We ran r2SCAN+rVV10 on Ni(SH)Br (Pmn21) and found that its volume is 16 Å³/atom.